1. amorphous SiO2 with 4.1 OH per nm², W(CO)6 adsorbed on a full inhibitor layer of (dimethylamino)trimethylsilane (bound by SiMe3(NMe2) + H* → SiC3H9* + C2H7N; 2.8 per nm²), 1.45 nm² cell: transition-state theory on rev-vdW-DF2//r2SCAN+rVV10 (remark: not checked against measurements; one patch of a glass that a learned potential made; the slab has a lower form; with estimated vibrations) log10 of the first-order rate constant for molecular desorption in s⁻¹ at 150 °C 12.3